Calculated properties

DFT (PBEsol) run on ScInN2 (I41/amd), (001) surface, 6.8 Å film finished: mean distance to the nearest neighbour = 2.204 Å, distance between the film's outermost nuclei = 4.610 Å, shortest distance between two atoms = 2.103 Å
DFT (PBE) run on anti-NiAs-type niobium nitride, (10-10) surface, 5.1 Å thick layer (remark: doubtful: it includes the strain energy of another functional's geometry) finished: surface energy = 2.1 J/m2
DFT (PBEsol) run on L12 Pt3Fe (Pm-3m), (111) surface, 4.5 Å thick layer (remark: not the ground state) finished: net magnetic moment = 1.0 μB/atom
PBEsol+D3 run on Al2Se3 (Cc), (010) surface, 13.4 Å film finished: electron affinity = 4.1 eV
PBE+D2 run on sinoite (disilicon dinitride oxide), (110) surface, 4.7 Å thick layer finished: ionization energy = 6.8 eV
HSE06@PBE run on cubic potassium sodium selenide KNaSe (F-43m), (110) surface, 7.7 Å thick layer finished: theoretical smallest direct gap = 2.695 eV
DFT (r2SCAN) run on orthorhombic tantalum tungsten nitride TaWN2 (Imm2) finished: density of states within about 0.2 eV of the Fermi level = 0.347 states/eV per atom
DFT (PBEsol) run on Mg2Pd3O8 (P63mc), neutral O vacancy (next to 3 Pd), 26-atom cell, from the pure elements finished: formation energy = 1.6 eV